formula, symmetry, system, functional, hole mobility calculated with full matrix elements [cm2/V·s]
Cu3TaTe4, P-43m, carriers: holes, "full matrix elements in PBEsol, on HSE06's bands", 550
zinc-blende Sn0.5Si0.5, -, carriers: holes, "full matrix elements in PBEsol, on HSE06's bands", 1700
Cd2Si2AsP3, C2, carriers: holes, "full matrix elements in PBEsol, on HSE06's bands", 390
TlTmS2, R-3m, -, "full matrix elements in PBEsol, on HSE06's bands", 83